Simulation summary

DFT (r2SCAN) gives La$_{4}$Pt$_{6}$O$_{19}$(110) (I23) a surface energy γ of 1.50 J/m^2.

DFT (r2SCAN) gives TaSi$_{2}$ (I4/mmm) a weighted surface energy γ̄ (Wulff shape) of 2.14 J/m^2, an area fraction of the dominant facet family in the Wulff shape of 33 %, a flatness of the equilibrium crystal shape of 1.13, an elongation of the equilibrium crystal shape of 1, a particle sphericity from the Wulff construction of 0.97 and a formation energy at a particle size of 5 nm of -0.137 eV atom⁻¹.